{"formula": "unsaturated bond on a Si atom bonded to three other Si atoms, close to the interface of Si2N2O on Si(001)", "case": "1.0 Å into the Si from interface 2, total charge +1, reaction: Si-H + H in a bond of the channel → bare Si + H2", "xc": "HISS", "remark": "one path at one site in one model; the H2 is bound to the site; the reactants have a lower arrangement; the same calculation in HSE06 missed its lab check", "initial state (IS) energy with the noninteracting neutral dangling bond, H2 gas molecule and Si valence-band-edge hole as the reference [eV]": -0.56}
{"formula": "a Si dangling bond (backed by two Si and one O) near the interface of HfO2/SiO2 on Si(001)", "case": "0.6 Å into the Si from interface 1, the upper (001) face of Si against SiO2, total charge +1, reaction: Si-H + H in a bond of the channel → bare Si + H2", "xc": "r2SCAN", "remark": "one path at one site in one model; the reactants have a lower arrangement; the same calculation in HSE06 missed its lab check", "initial state (IS) energy with the noninteracting neutral dangling bond, H2 gas molecule and Si valence-band-edge hole as the reference [eV]": -0.27}
{"formula": "SiO2/Si(001) (model 2)", "case": "Si dangling bond (backed by three Si, a model of the Pb1 centre) near the interface, 1.1 Å into the Si from interface 2, total charge +1, reaction: Si-H + H on an anion → bare Si + H2", "xc": "HISS", "remark": "one path at one site in one model; the H2 is bound to the site; the same calculation in HSE06 missed its lab check", "initial state (IS) energy with the noninteracting neutral dangling bond, H2 gas molecule and Si valence-band-edge hole as the reference [eV]": -0.34, "relative energy of the transition state (zero: isolated neutral dangling bond + gaseous H2 + hole at the top of the Si valence band) [eV]": 0.39, "ΔE of the final state (reference: dangling bond alone at q = 0, free H2, one hole at the Si VBM) [eV]": -0.04}
{"formula": "a Si dangling bond (backed by two Si and one O) near the interface of Al2O3 on Si(001)", "case": "0.6 Å into the Si from interface 1, the upper (001) face of Si against Al2O3, total charge +1, reaction: Si-H + H in a bond of the channel → bare Si + H2", "xc": "HISS", "remark": "one path at one site in one model; an end point may not be fully relaxed; the same calculation in HSE06 missed its lab check", "initial state (IS) energy with the noninteracting neutral dangling bond, H2 gas molecule and Si valence-band-edge hole as the reference [eV]": -0.88}